crystal  space group  system  functional  remark  shift of the defect formation energy on -1.5% hydrostatic volume change, q = -1, Fermi level pinned at the valence band maximum [meV]  shift of the defect formation energy on +1.5% hydrostatic volume change, q = -1, Fermi level pinned at the valence band maximum [meV]  strain-induced shift in formation energy under -2% in-plane biaxial strain on (001), q = -1, EF = E_VBM [meV]  strain-induced shift in formation energy under +2% in-plane biaxial strain on (001), q = -1, EF = E_VBM [meV]  ΔE^f (q = -1, EF = Ev, σ ∥ [100], ε = -1%) [meV]  ΔE^f (q = -1, EF = Ev, σ ∥ [100], ε = +1%) [meV]
HfO2  Pca21, orthorhombic  nitrogen–strontium complex (N_O–Sr_Hf), in its lowest form at each charge  HSE06  not checked against measurements  290  -281  368  -368  74  -72